{"formula": "orthorhombic SnPb3S4", "sg": "#38", "case": "+1.6% biaxial strain in the (001) plane", "xc": "r2SCAN+rVV10", "E_strain [meV/atom]": 5.226, "mean in-plane normal stress in the tension-positive convention [GPa]": 2.004}